Computed values

The Al_Ru-O_i pair in Ru [P6₃/mmc] (cell with 96 lattice sites, defect–defect distance 3.15 Å, 2 bridging host atoms, O 4-fold coordinated to Ru) was studied in r2SCAN meta-GGA, where its shortest O-Ru distance equals 1.88 Å.